When AgCuSn2 (P-3m1, no. 164) is calculated with GGA-PBEsol, the intrinsic resistivity at 300 K is 8 micro-ohm cm.